formula, symmetry, system, theory, remark, result
Sc2Te0.75Se2.25, "Fddd, #70", random alloy, r2SCAN+rVV10, -, formation energy per atom -1.83 eV atom⁻¹
LiTaO2, P63/mmc, "interstitial H, in the growth that favours it most", r2SCAN with HSE06 band edges, further charges may be stable, "formation energy (charge +1, Fermi level at VBM) 1.43 eV; formation energy (charge -1, Fermi level at VBM) 4.93 eV"
SrMgP3O2N5, "P2_1/c, #14", Mn dopant on a Mg site, DFT-HSE06, -, (+/0) thermodynamic transition level above the valence band edge 1.01 eV; (+/0) thermodynamic transition level below the conduction band edge 4.60 eV; (0/-) thermodynamic transition level above the valence band edge 5.17 eV; (0/-) thermodynamic transition level below the conduction band edge 0.44 eV; (-/3-) thermodynamic transition level above the valence band edge 5.51 eV; (-/3-) thermodynamic transition level below the conduction band edge 0.10 eV
AgScP2Se6, "P-31c, #163", -, r2SCAN+rVV10, -, "single-layer thickness (outermost atoms, center to center) 3.51 angstrom; layer strain upon isolation from the bulk 0.0 %; centre-to-centre layer separation in the crystal 6.71 angstrom; minimum interatomic separation between neighbouring layers 3.82 angstrom"
monoclinic double perovskite Sr2NiTeO6, -, "(001) surface, top layer a half-occupied layer of Ni, then O", r2SCAN+U, -, surface energy γ 1.21 J/m^2
RbLaW2O8, "C2/m, #12", Rb-on-La antisite, r2SCAN with HSE06 band edges, further charges may be stable, number of unpaired electrons (q = 0) 0.00; number of unpaired electrons (q = -1) 1; number of unpaired electrons (q = -2) 0.00
Na3SbO3, "I-43m, #217", "(110) surface, top layer 2 Na, then 2 O, from the bulk band edges", DFT-r2SCAN, -, conduction band minimum below the vacuum level 0.62 eV
Mg3Ir, "P6_3cm, #185", "(10-10) surface, top layer Mg, then MgIr, Mg and Mg3Ir", DFT-r2SCAN, -, mean in-plane tensile surface stress 0.7 N/m
ordered Ga0.5Al0.5P, "P-4m2, #115", Mg dopant on an Al site, DFT-HSE06, -, (0/-) thermodynamic transition level above the valence band edge 0.06 eV; (0/-) thermodynamic transition level below the conduction band edge 2.23 eV
Ag(NH3)Br, "P2_1/m, #11", "(010) surface, top layer H, then AgNHBr", r2SCAN+rVV10, -, surface energy γ 0.23 J/m^2
Bi3ScO6, R-3, "(11-20) surface, ending in Bi over O", DFT-r2SCAN, -, surface energy γ 0.30 J/m^2
Sr6Sc2Al4O15, "C2, #5", Mg dopant on a Sc site, DFT-HSE06, -, (+/-) thermodynamic transition level above the valence band edge 0.93 eV; (+/-) thermodynamic transition level below the conduction band edge 4.85 eV
CuGa0.367Sc0.633O2, "R-3m, #166", random alloy, DFT-HSE06, -, computed Eg^SOC 3.24 eV; computed direct gap Eg^dir 3.77 eV; computed Eg bowing factor 1.05 eV
ilmenite-type MgGeO3, -, "(10-11) surface, top layer O, then Ge, from the bulk band edges", DFT-HSE06, -, ionization potential 9.65 eV
YFe2B2, "I4/mmm, #139", "(101) surface, top layer B, then Fe", DFT-r2SCAN, -, WF 4.62 eV
Bi4Se3S3, Pmc21, "S vacancy, site 2b at 0.5 0.45 0.27", DD-RSH-CAM, further charges may be stable, (2+/0) thermodynamic transition level above the valence band edge 1.36 eV; (2+/0) thermodynamic transition level below the conduction band edge 0.25 eV